At the r²SCAN on HSE06 geometries level, a complex of an Al dopant on a Ga site and a Ca dopant on a Ga site (Al_Ga–Ca_Ga) in beta-Ga₂O₃ (charge +1, spin 1, on the Ga site with 6 O at a mean 2.00 Å and the Ga site with 6 O at a mean 2.00 Å, about C1 symmetry, nucleus: Ga with 6 O at 1.93 to 2.07 Å, 2.07 Å from the atom with the most spin) shows a quadrupole coupling eQVzz/h of ⁶⁹Ga of 13.1 MHz and a net spin on the atom (in its Voronoi cell) of -0.006 electrons. At the HSE06 level, a complex of a Li dopant on a Ga site and a P dopant on a N site (Li_Ga–P_N) in wurtzite GaN (charge -1, spin 1/2, about C3v symmetry, nucleus: Ga with 4 N at 1.89 to 1.97 Å, 3.62 Å from the atom with the most spin, mean of 6 alike) shows a quadrupole coupling eQVzz/h of ⁶⁹Ga of -20.2 MHz, a field-gradient asymmetry η of 0.30, a net spin on the atom (in its Voronoi cell) of -0.002 electrons, a net s spin on the atom (in its PAW sphere) of -0.001 electrons and a net p spin on the atom (in its PAW sphere) of -0.001 electrons.